Calculated properties

## near-interface O vacancy with incorporated H in the SiO2/Si(001) stack, z = 5.3 Å into amorphous SiO2, with z = 0 at interface 1
HISS results
remark: one site in one model; one charge is only metastable; the same calculation in HSE06 missed its lab check
trap energy E_T − E_V for the 0/-1 transition, referenced to the Si valence band: 1.72 eV

## interstitial H near the Si(111)/Si3N4 interface, 0.3 Å into the Si from interface 1, bonded to 1 N at charge +1, bonded to 1 Si at charge -1
TASK results
remark: one site in one model; one charge is only metastable; its depth differs with its charge; the same calculation in HSE06 missed its lab check
trap energy E_T − E_V for the +1/0 transition, referenced to the Si valence band: 1.22 eV
trap energy E_T − E_V for the +1/-1 transition, referenced to the Si valence band: 1.21 eV

## interstitial H near the interface of HfO2/SiO2 on Si(001), depth 1.4 Å in a-SiO2 from interface 1, top Si(001) face/SiO2, binds to 2 Si in charge state +1 and to 1 Si in charge state -1
r²SCAN results
remark: one site in one model; its rebonding leaves an atom further out short of a bond; its depth differs with its charge; the same calculation in HSE06 missed its lab check
trap energy E_T − E_V for the +1/0 transition, referenced to the Si valence band: 0.29 eV